{"formula": "amorphous-phase InGaZnO4", "case": "metal with the most spin at an O vacancy holding one H (charge 0; with one electron trapped on metals)", "xc": "LAK on r²SCAN geometries", "remark": "not checked against measurements; a learned potential made the glass; the isotropic part lacks core polarization; such forms are almost never the stable ones; most sites may ionize in a larger cell; some sites aren't minima in HSE06; some sites ionize in HSE06; some sites have a separate and much higher structure than the next lower charge's", "mean isotropic hyperfine coupling constant of ¹¹⁵In over the 4 sites bonded to 5 O [MHz]": 2817}
{"formula": "a-In–Ga–Zn–O with cation ratio In:Ga:Zn = 1:3:6", "case": "In atom (neighbours O at 2.06, 2.12, 2.14, 2.21 and 2.28 Å; nearest metal Ga at 3.01 Å; 2.59 Å from the defect) at an O vacancy holding one H (charge 0; as H on metal; the missing O was bonded to 3 In and 1 Zn; nearest metals Zn at 2.3 Å, In at 2.3 Å, In at 2.3 Å, In at 2.6 Å and In at 3.0 Å)", "xc": "r2SCAN", "remark": "not checked against measurements; a learned potential made the glass; it may ionize in a larger cell; this method's Ga and In couplings were 30 to 70% too small in two measured radicals; the isotropic part lacks core polarization; this form is never the stable one in HSE06", "Fermi contact term for ¹¹⁵In [MHz]": 422, "¹¹⁵In HFCC (smallest-magnitude principal component) [MHz]": 416, "A_mid(¹¹⁵In) (hyperfine principal value of intermediate magnitude) [MHz]": 418, "principal value of A(¹¹⁵In) with the largest magnitude [MHz]": 430}
{"formula": "a-In–Ga–Zn–O with cation ratio In:Ga:Zn = 4:1:1", "case": "In atom (neighbours O at 2.11, 2.12, 2.14, 2.19, 2.24 and 2.38 Å; nearest metal In at 3.13 Å; 4.39 Å from the defect) at an O vacancy with one H 2.0 Å away (charge 0; as H on metal; the missing O was bonded to 3 In and 1 Zn; the metals nearest to the vacant site are In at 1.9 Å, Ga at 1.9 Å, In at 2.5 Å, In at 3.0 Å and Zn at 3.0 Å)", "xc": "HSE06 on r²SCAN geometries", "remark": "not checked against measurements; a learned potential made the glass; the structure isn't a minimum in HSE06; it may ionize in a larger cell; this method's Ga and In couplings were 30 to 70% too small in two measured radicals; the isotropic part lacks core polarization; this form is never the stable one in HSE06", "Fermi contact term for ¹¹⁵In [MHz]": 34.9, "¹¹⁵In HFCC (smallest-magnitude principal component) [MHz]": 34.1, "A_mid(¹¹⁵In) (hyperfine principal value of intermediate magnitude) [MHz]": 34.4, "principal value of A(¹¹⁵In) with the largest magnitude [MHz]": 36.2}
{"formula": "amorphous In-Ga-Zn oxide (In:Ga:Zn = 1:1:4)", "case": "In atom (neighbours O at 2.11, 2.18, 2.21, 2.21, 2.22 and 2.53 Å; nearest metal Zn at 2.91 Å; 3.64 Å from the defect) at an O vacancy with one H 3.6 Å away (charge 0; as H on metal; the missing O was bonded to 2 In and 2 Zn; the metals nearest to the vacant site are In at 1.9 Å, In at 2.2 Å, Zn at 2.3 Å, Zn at 2.5 Å and In at 3.5 Å)", "xc": "LAK on r²SCAN geometries", "remark": "not checked against measurements; a learned potential made the glass; it may ionize in a larger cell; the isotropic part lacks core polarization; this form is never the stable one in HSE06", "Fermi contact term for ¹¹⁵In [MHz]": 33.3, "¹¹⁵In HFCC (smallest-magnitude principal component) [MHz]": 31.9, "A_mid(¹¹⁵In) (hyperfine principal value of intermediate magnitude) [MHz]": 32.3, "principal value of A(¹¹⁵In) with the largest magnitude [MHz]": 35.7}
{"formula": "a-In–Ga–Zn–O with cation ratio In:Ga:Zn = 5:1:6", "case": "In atom (neighbours O at 2.13, 2.13, 2.14, 2.15 and 2.22 Å; nearest metal Ga at 3.10 Å; 2.49 Å from the defect) at an O vacancy with one H 4.0 Å away (charge 0; as H on metal; the missing O was bonded to 4 Zn; the metals nearest to the vacant site are Zn at 1.7 Å, Zn at 1.9 Å, Zn at 2.0 Å, In at 2.5 Å and Zn at 3.2 Å)", "xc": "LAK on r²SCAN geometries", "remark": "not checked against measurements; a learned potential made the glass; it may ionize in a larger cell; the isotropic part lacks core polarization; this form is never the stable one in HSE06", "Fermi contact term for ¹¹⁵In [MHz]": 102, "¹¹⁵In HFCC (smallest-magnitude principal component) [MHz]": 97.0, "A_mid(¹¹⁵In) (hyperfine principal value of intermediate magnitude) [MHz]": 98.0, "principal value of A(¹¹⁵In) with the largest magnitude [MHz]": 111}